Computed values

Calculations on hexagonal nickel(II) telluride with GGA-PBE yield a mass density of 8.32 g/cm3, an energy relative to competing phases of 13 meV per atom, a crystal binding energy relative to isolated atoms of 3.76 eV/atom and a total density of states (TDOS) at E_F of 0.68 per eV per atom. Experiment gives NiTe (P63/mmc) a density of 8.47 g/cm³ (imgreite, calculated from X-ray cell) and a cohesive energy of 660 kJ/mol (heats of formation).

Calculations on hexagonal B2 Rh3 (space group P6₃/mmc) with r²SCAN yield a mass density of 9.77 g/cm3, an energy relative to competing phases of -4 meV per atom, a crystal binding energy relative to isolated atoms of 6.12 eV/atom and a total density of states (TDOS) at E_F of 0.42 per eV per atom.

Calculations on monoclinic Nb1 O5 Ta1 (space group Cc) with r2SCAN+rVV10 yield a mass density of 7.08 g/cm3, an energy relative to competing phases of 0 meV per atom and a crystal binding energy relative to isolated atoms of 7.23 eV/atom.

With r2SCAN+rVV10, we obtain for triclinic Ca1 H4 Mg1 O8 Si2 (space group P1) a mass density of 2.83 g/cm3, an energy relative to competing phases of 72 meV per atom and a crystal binding energy relative to isolated atoms of 5.22 eV/atom.

Calculations on monoclinic phosphorus trioxide (space group P2₁/m) with GGA-PBE yield a mass density of 1.71 g/cm3, an energy relative to competing phases of 99 meV per atom and a crystal binding energy relative to isolated atoms of 4.79 eV/atom. In the lab, P2O3 (monoclinic, P21/m) shows a density of 2.136 g/cm³ (293 K).

With r2SCAN+rVV10, we obtain for cubic Co1 Si1 W1 (space group F-43m) a mass density of 10.74 g/cm3, an energy relative to competing phases of 366 meV per atom, a crystal binding energy relative to isolated atoms of 6.08 eV/atom and a total density of states (TDOS) at E_F of 1.08 per eV per atom.

Calculations on orthorhombic Li1 Ni1 Si2 (space group Cmcm) with GGA-PBE yield a mass density of 3.87 g/cm3, an energy relative to competing phases of -49 meV per atom, a crystal binding energy relative to isolated atoms of 4.28 eV/atom and a total density of states (TDOS) at E_F of 0.22 per eV per atom.

Calculations on rhombohedral B3 H13 Mg2 (space group R32) with r²SCAN yield a mass density of 0.57 g/cm3, an energy relative to competing phases of 14 meV per atom and a crystal binding energy relative to isolated atoms of 3.15 eV/atom.

With r²SCAN, we obtain for monoclinic Cr1 Na1 O6 V1 (space group C2) a mass density of 2.63 g/cm3, an energy relative to competing phases of 28 meV per atom and a crystal binding energy relative to isolated atoms of 5.05 eV/atom.

With r²SCAN, we obtain for triclinic Be6 N9 Nb2 V1 (space group P1) a mass density of 4.12 g/cm3 and a crystal binding energy relative to isolated atoms of 5.72 eV/atom.

Calculations on Hf2GeO6 (space group C2/c) with GGA-PBE yield a mass density of 8.69 g/cm3, an energy relative to competing phases of 32 meV per atom and a crystal binding energy relative to isolated atoms of 6.73 eV/atom.

Calculations on monoclinic Ca1 N1 O1 Y1 (space group P2₁/c) with GGA-PBE yield a mass density of 4.51 g/cm3, an energy relative to competing phases of 77 meV per atom and a crystal binding energy relative to isolated atoms of 5.87 eV/atom.

With r²SCAN, we obtain for Sc5Mg3Ni2Cd2 (space group F-43m) a mass density of 4.32 g/cm3, an energy relative to competing phases of -8 meV per atom, a crystal binding energy relative to isolated atoms of 3.35 eV/atom and a total density of states (TDOS) at E_F of 0.61 per eV per atom.

With r2SCAN+rVV10, we obtain for orthorhombic Cl3 La2 N1 (space group Ibam) a mass density of 4.56 g/cm3 and a crystal binding energy relative to isolated atoms of 5.48 eV/atom.

Calculations on AuGaTe2 (space group Ibam) with r2SCAN+rVV10 yield a mass density of 7.57 g/cm3, an energy relative to competing phases of 2 meV per atom and a crystal binding energy relative to isolated atoms of 3.22 eV/atom.

With GGA-PBE, we obtain for orthorhombic O7 Ta8 V2 W2 (space group Cmmm) a mass density of 13.46 g/cm3, an energy relative to competing phases of 34 meV per atom, a crystal binding energy relative to isolated atoms of 7.49 eV/atom and a total density of states (TDOS) at E_F of 0.33 per eV per atom.

Calculations on HfSi2C3 (space group R3m) with GGA-PBE yield a mass density of 6.42 g/cm3, an energy relative to competing phases of 356 meV per atom and a crystal binding energy relative to isolated atoms of 6.60 eV/atom.

Calculations on BaSrI3 (space group Cc) with r2SCAN+rVV10 yield a mass density of 4.81 g/cm3 and a crystal binding energy relative to isolated atoms of 3.52 eV/atom.

With GGA-PBE, we obtain for CrV3CN3 (space group P-6m2) (no spin) a mass density of 6.27 g/cm3, a crystal binding energy relative to isolated atoms of 6.29 eV/atom and a total density of states (TDOS) at E_F of 0.20 per eV per atom.

Calculations on monoclinic Br2 Cl5 Sc1 Zr2 (space group C2) with r2SCAN+rVV10 yield a mass density of 3.65 g/cm3, an energy relative to competing phases of 40 meV per atom and a crystal binding energy relative to isolated atoms of 4.61 eV/atom.

With r2SCAN+rVV10, we obtain for Rb2BaCaBr6 (space group Fm-3m) a mass density of 3.32 g/cm3, an energy relative to competing phases of 118 meV per atom and a crystal binding energy relative to isolated atoms of 3.66 eV/atom.

Calculations on tetragonal Br4 Pd1 Pt1 (space group P4₂/m) with r2SCAN+rVV10 yield a mass density of 6.17 g/cm3, an energy relative to competing phases of 33 meV per atom and a crystal binding energy relative to isolated atoms of 3.06 eV/atom.

Calculations on orthorhombic Cd1 Pb1 Te2 (space group P2₁2₁2₁) with r2SCAN+rVV10 yield a mass density of 7.15 g/cm3 and a crystal binding energy relative to isolated atoms of 2.79 eV/atom.

Calculations on B1 lutetium monoselenide with r²SCAN yield a mass density of 9.57 g/cm3, a crystal binding energy relative to isolated atoms of 5.19 eV/atom and a total density of states (TDOS) at E_F of 0.46 per eV per atom.